First-principles data

Task: estimate the HSE result for the neutral vanadium vacancy (next to 4 Ru and 4 V) in TaV2Ru (No. 216) (supercell of 32 atoms).
Answer: density of states within about 0.4 eV of the Fermi level 0.645 states/eV per atom

Task: estimate the HSE result for a neutral Mo vacancy in MoPd4 (I4/m) (30-atom cell).
Answer: density of states within about 0.4 eV of the Fermi level 0.612 states/eV per atom

Q: What does HSE give for MoPd3Rh5 (No. 44)?
A: The density of states within about 0.4 eV of the Fermi level is 0.700 states/eV per atom.

Task: estimate the LDA result for In6AsSb5 (No. 2).
Answer: density of states within about 0.4 eV of the Fermi level 0.571 states/eV per atom

Task: estimate the r²SCAN+D3(BJ)-ATM+SOC result for Au substituting for Pd (12-fold site) in Pd5InGe (P4/mmm) (1 in 20).
Answer: density of states within about 0.4 eV of the Fermi level 0.277 states/eV per atom

Task: estimate the BEEF-vdW result for a neutral interstitial boron atom in NbMnAu2 (No. 123) (supercell of 32 atoms).
Answer: density of states within about 0.4 eV of the Fermi level 0.718 states/eV per atom, net spin moment of the cell 0.000 μB and largest spin moment on one atom 3.717 μB

Q: What does GGA-PBEsol give for Ta substituting for V (site 2 of 3) in V5S8 (C2/m) (1 in 10)?
A: The density of states within about 0.4 eV of the Fermi level is 0.662 states/eV per atom, the spin polarisation near the Fermi level is 17.69 %, the net spin moment of the cell is 2.925 μB and the largest spin moment on one atom is 1.403 μB.

Q: What does HSE give for neutral antisite yttrium on the gallium sublattice in Y3NiGa3Sn2 (No. 157) (supercell of 27 atoms)?
A: The density of states within about 0.4 eV of the Fermi level is 0.388 states/eV per atom.

Q: What does mTASK give for tantalum on the bismuth site in Y2BiO2 (No. 139) (1 out of 5)?
A: The density of states within about 0.4 eV of the Fermi level is 0.283 states/eV per atom.

Q: What does GGA-PBEsol give for neutral antisite barium on the yttrium sublattice in BaYCu2Ge2 (No. 164) (supercell of 24 atoms)?
A: The density of states within about 0.4 eV of the Fermi level is 0.533 states/eV per atom.

Q: What does HSE give for TiCo2B4 (Immm)?
A: The density of states within about 0.4 eV of the Fermi level is 0.239 states/eV per atom.

Task: estimate the AM05 result for S substituting for N (next to 6 Ta) in Ta3MoN2 (P3m1) (1 in 8).
Answer: density of states within about 0.4 eV of the Fermi level 0.560 states/eV per atom

Q: What does r²SCAN give for a neutral Zr vacancy in HfZr2B6 (P-31m) (27-atom cell)?
A: The density of states within about 0.4 eV of the Fermi level is 0.174 states/eV per atom.

Task: estimate the r²SCAN+SOC result for neutral interstitial silicon in Y3AuAl3Si2 (No. 157) (supercell of 27 atoms).
Answer: density of states within about 0.4 eV of the Fermi level 0.383 states/eV per atom

Q: What does GGA-PBEsol give for Mo substituting for Zr in ZrIrGa2 (Cmcm) (1 in 8)?
A: The density of states within about 0.4 eV of the Fermi level is 0.397 states/eV per atom.

Q: What does OFR2 give for neutral antisite platinum on the silicon sublattice (site 4 of 8) in Ti6PtNiSi8 (No. 6) (supercell of 32 atoms)?
A: The density of states within about 0.4 eV of the Fermi level is 0.626 states/eV per atom.